DFT results

* I-4 zinc gallium telluride (100) on top of F-43m LuNiSb(100): r²SCAN+rVV10 with HSE06 band edges valence band offset of ZnGa2Te4 with respect to LuNiSb -0.53 eV, conduction band offset of ZnGa2Te4 with respect to LuNiSb 0.67 eV
* Fd-3m SrPd2(110) on F-43m ZnSe(110): r²SCAN+rVV10 (remark: this method failed a lab check: work of separation) work of separation W_sep 1.45 J/m²
* I4/m Ti5Te4(110) covered by P42/mnm V8N(110): r²SCAN+rVV10 work of separation W_sep 2.14 J/m², minimum interfacial distance 2.56 angstrom, contact potential difference Φ(V8N) − Φ(Ti5Te4) 0.01 eV
* In0.1875Al0.75Ga0.0625N/In0.0625Al0.625Ga0.3125N heterostructure on a (0001) GaN substrate: HSE06 + SOC conduction band offset of In0.0625Al0.625Ga0.3125N with respect to In0.1875Al0.75Ga0.0625N 0.227 eV, calculated band gap Eg of In0.1875Al0.75Ga0.0625N 3.937 eV, calculated band gap Eg of In0.0625Al0.625Ga0.3125N 4.174 eV
* lead tungstate (001)/ruthenium(0001) interface: r²SCAN+rVV10 metal–substrate distance 1.88 angstrom
* P-4m2 AlGaAs2(100) [zincblende (110)] on F-43m GaP(110): r²SCAN+rVV10 ideal work of separation 2.08 J/m², minimum distance across the interface 2.35 angstrom, interfacial dipole -0.18 eV
* Mg substituting for Ge or Si at the Si0.75Ge0.25/Si(001) heterointerface, 0.84×10¹⁴ atoms/cm²: DFT (r2SCAN) (remark: the alloy is an ordered stand-in) impurity energy at the interface relative to the Si interior -0.26 eV, segregation energy from bulk Si0.75Ge0.25 0.06 eV
* P4/nmm BiOCl(001) on P42/mnm MoO2(100): r²SCAN+rVV10 (remark: this method missed its lab check) film material's bulk static relative permittivity normal to the interface 11.8, bulk ε∞ of the film material along the surface normal 4.77
* P-4m2 Si3Ge(112) [diamond structure (110)] covered by R3m molybdenum disulfide (0001): r²SCAN+rVV10 work of separation W_sep 0.29 J/m², minimum interfacial distance 3.15 angstrom, interfacial dipole 0.18 eV
* beryllium aluminate (100)/antimony(0001) interface: r²SCAN+rVV10 (remark: this method failed a lab check: a work of adhesion's change between two substrates) work of separation W_sep 0.54 J/m², adhesion energy Wad (capped at twice the metal's surface energy) 0.54 J/m², Young–Dupré contact angle 38 degrees
* I4/mmm Ca4As2O(001) covered by R-3m RbPrSe2(10-14): r²SCAN+rVV10 work of separation W_sep 1.11 J/m², minimum interfacial distance 2.83 angstrom, interfacial dipole 0.13 eV
* largely disordered IrY/a-HfO2 interface: DFT (r2SCAN) (remark: a learned potential made the glass; this method failed its lab check) effective gate work function φm,eff 3.614 eV
* Aea2 Si2CN4(100) on Pm-3m FeCo(110): r²SCAN+rVV10 (remark: this method missed its lab check) film's out-of-plane static permittivity 5.13
* P21/c SrBiO3(10-1) covered by P-4m2 CdZnTe2(100) [zincblende (110)]: r²SCAN+rVV10 work of separation W_sep 1.08 J/m², minimum interfacial distance 1.88 angstrom, interfacial dipole 0.74 eV
* Fd-3m zinc thioaluminate (110) on top of Cmc21 HfGeTe4(010): r²SCAN+rVV10 with HSE06 band edges valence band offset of ZnAl2S4 with respect to HfGeTe4 -2.52 eV, conduction band offset of ZnAl2S4 with respect to HfGeTe4 0.24 eV
* crystalline CdZr/a-HfO2 interface: r²SCAN with HSE06 band edges (remark: a learned potential made the glass; doubtful) hole barrier height 4.373 eV
* F-43m cadmium telluride (100) on top of P-4m2 InGaSb2(001) [zincblende (100)], fit 4: r²SCAN+rVV10 (remark: not checked against measurements) valence band offset of CdTe with respect to InGaSb2 -0.57 eV, conduction band offset of CdTe with respect to InGaSb2 0.50 eV
* P63/mmc Lu(0001) on 6H SiC(0001)B: r²SCAN+rVV10 minimum interfacial distance 2.34 angstrom, interfacial dipole -0.69 eV
* SiO2/Si(111) graded interface with Ga substituted for Si, 1.95×10¹⁴ atoms/cm²: hybrid DFT (HSE06) (remark: an idealized interface; this method failed its lab check) impurity energy at the interface relative to the Si interior -0.06 eV
* In2Se3-tet/germanium diiodide vdW heterojunction: r²SCAN+rVV10 with HSE06 band edges conduction band offset of In2Se3-tet with respect to GeI2 -0.392 eV
* P63/mmc tungsten diselenide (0001) covered by P63/mmc lanthanum(0001): r²SCAN+rVV10 minimum interfacial distance 3.03 angstrom, interfacial dipole -0.80 eV
* gallium antimonide/In0.4375Al0.5625As0.125Sb0.875 heterostructure on a (001) GaSb substrate: HSE06 + SOC conduction band offset of In0.4375Al0.5625As0.125Sb0.875 with respect to GaSb 0.341 eV, valence band offset of GaSb with respect to In0.4375Al0.5625As0.125Sb0.875 0.189 eV, calculated band gap Eg of GaSb 0.589 eV, calculated band gap Eg of In0.4375Al0.5625As0.125Sb0.875 1.119 eV
* antimony impurity on the Si site at an abrupt Si(001)/SiO2 interface, 0.84×10¹⁴ atoms/cm²: DFT (r2SCAN) (remark: a nearly equal site gives another shift; includes band bending; an idealized interface; this method failed its lab check) dopant-induced potential step at the SiO2/Si interface (positive when SiO2 bands rise relative to Si) -0.37 eV
* a-Si0.9Y0.1O1.95/gallium nitride insulator-semiconductor interface: DFT (r2SCAN) (remark: a learned potential made the glass) ρ (insulator) 2.461 g/cm^3, relative permittivity of the insulating film at optical frequencies 2.251